Formula; Symmetry; Case; Method; Remark; Principal ¹³C hyperfine value (smallest in size) [MHz]; Principal ¹³C hyperfine value (middle in size) [MHz]; Principal ¹³C hyperfine value (largest in size) [MHz]; Core-polarization part of the isotropic ¹³C hyperfine coupling [MHz]
C; Fd-3m; Pt on C's site, charge -2, spin 1, about C3v symmetry, nucleus: C with 4 C at 1.48 to 1.56 Å and 1 Pt at 2.52 Å, 2.52 Å from the atom with the most spin, mean of 3 alike; HSE06; the ground state is unsure; 6.48; 6.84; 8.41; 0.02